MgSnI4Br2, freestanding sheet by DFT-PBE -> mean NN distance 2.789 Å, vertical height h between the lowest and highest atoms 3.462 Å, a 7.156 Å, cell length b 12.52 Å, avg. distance from Br to its 2 NNs 2.701 Å, avg. distance from I to its 2 NNs 2.918 Å
Heusler MnNi2Sb (Fm-3m), (110) surface, 6.3 Å film by DFT (LDA) -> N(E) within ~0.2 eV of EF 0.709 states/eV per atom, spin polarization around the Fermi energy -15.89 %, maximum spin magnetic moment on a single atom 4.129 μB